[r2SCAN+rVV10] clean (0001) facet of Ru, reaction Hf(NMe2)4 → C8H23HfN4* + H* (by C-H scission; Hf(NMe2)4 = tetrakis(dimethylamido)hafnium) at a full inhibitor layer of butylamine (bound by BuNH2 → C4H10N* + ½ H2; 2.5 per nm²), 1.57 nm² supercell: atoms-in-molecules (AIM) charge of the reacting Ru atom at the transition state = 0.06 e, atoms-in-molecules (AIM) charge of the reacting C atom at the transition state = 0.18 e, atoms-in-molecules (AIM) charge of the reacting H atom at the transition state = -0.06 e